DFT (r2SCAN) gives an O atom (bonded to 3 Ga; 2.66 Å from the defect) at an O vacancy holding one H (charge -1; as H on metal; the missing O was bonded to 1 In and 2 Ga; nearest metals Ga at 1.6 Å, Ga at 2.0 Å, In at 2.2 Å, Ga at 3.3 Å and Ga at 3.3 Å) in indium gallium oxide (amorphous, 1 In per 5 Ga) (remark: such values missed their lab check; a learned potential made the glass; metals trap two of the electrons, and in HSE06 such forms are almost never as stable as charge +1) a ¹⁷O C_Q of 4.68 MHz and an electric-field-gradient (EFG) asymmetry η of 0.68.
r2SCAN with a full core hole predicts that an O atom (neighbours Ga at 1.82 Å (which has 4 O), Ga at 1.93 Å (5 O), In at 2.19 Å (5 O), Zn at 2.31 Å (5 O); 2.58 Å from the defect) at an O vacancy (charge +2; the missing O was bonded to 2 In, 1 Ga and 1 Zn; nearest metals In at 2.3 Å, Zn at 2.3 Å, In at 2.9 Å, Ga at 2.9 Å and Ga at 3.4 Å) in In-Ga-Zn oxide (amorphous, 2:3:1 metal atomic ratio) (1 eV line broadening, absolute energy scale set by the measured peak of ZnO) (remark: such values missed their lab check; a learned potential made the glass) has an oxygen K-edge XAS onset (0.25 Mb cross-section threshold) of 532.35 eV, a spectral centroid E$_c$ of the oxygen K-edge absorption in the range 528 to 548 eV of 539.00 eV, an O K-edge NEXAFS peak position (1st of 2) of 534.9 eV and an absorption peak position E$_{peak}$ at the O K edge (peak 2 of 2) of 538.5 eV.
HISS gives a near-interface Si dangling bond with three Si back-bonds at HfSiO$_4$/Si(001) (0.5 Å into the Si from interface 2, the lower (001) face of Si against HfSiO4, total charge 0, reaction: Si• + H2O → Si-OH + H) (remark: one path at one site in one model; the released atom ends up bonded, not free; an end point may not be fully relaxed; not checked against measurements) a final-state energy relative to the isolated neutral dangling bond and gas-phase H$_2$O of -0.28 eV.
r2SCAN+rVV10//rev-vdW-DF2 gives H$_2$O adsorbed on the MeCp-precovered Ir(111) surface (1.9 MeCp/nm²) (1.61 nm² surface supercell) (remark: the same calculation in rev-vdW-DF2 missed its lab check on clean surfaces; the clean surface's cell may differ in width; it binds differently on the clean surface) a coverage-induced change in adsorption energy from the clean surface (positive if weaker) of 0.19 eV.
r2SCAN+rVV10 predicts that fluorinated monoclinic ZrO$_2$(001), with 7.5 bridging F per nm², after replacing 3.7 O per nm² by 2 F each (surface unit cell of 1.07 nm²) has a mean atoms-in-molecules (AIM) charge by Bader partitioning for added F with Zr coordination number 1 of -0.66 e and an average F–Zr distance for added F with 1 bonded Zr neighbours of 1.890 Å.
LAK on r2SCAN geometries gives 4H-SiC (P63mc) with V on 6.25% of the Si sites (3.0×10²¹ cm⁻³) (periodic array of neutral dopants, site beside 4 C (quasi-cubic), at the undoped r2SCAN lattice, no spin-orbit coupling) (remark: not checked against measurements) a minority-channel V d-level centroid in the conduction band, E − E$_{VBM}$ of 3.72 eV, a lower band edge of the minority-spin V d states inside the conduction band, above E$_V$ of 2.94 eV, a highest energy of the minority-spin V d-like states in the conduction band above the top of the valence band of 5.95 eV, a filling fraction of the minority-spin V d level resonant with the conduction band of 0.0 % and a localisation on V of the minority-spin V d level resonant in the conduction band of 67 %.
harmonic transition-state theory on r2SCAN+rVV10//rev-vdW-DF2 gives the reaction [CH3][N]1[SiH]2[N]([CH3])[C]12[CH3]* → cyclo[C(CH3)N(CH3)SiHN(CH3)]* on Ni/Si-terminated NiSi(010) (axes b < a < c) (remark: the same calculation in rev-vdW-DF2 missed its lab check on barriers; a pose with a barely broken bond is lower; it probably has a faster way to split; an earlier saddle may be higher; further bonds break past the saddle) a log10 k$_{fwd}$ (s⁻¹) at 200 °C of 13.0, a log10 k$_{fwd}$ (s⁻¹) at 300 °C of 13.1 and a log10 k$_{fwd}$ (s⁻¹) at 400 °C of 13.1.
rev-vdW-DF2 gives an ordered monolayer of the alcohol C18H38O (R-OH → RO* + H*, R = octadecyl, H* on a surface anion) on uncovered (110) surface of GeO$_2$ with the rutile structure (remark: this kind of calculation missed its lab check; sensitive to the slab's thickness; at one density or more, protons moved, so the layer isn't quite the equation's product) a packing density with the lowest energy per molecule among 2.8, 3.74 and 4.2 of 2.80 molecules/nm².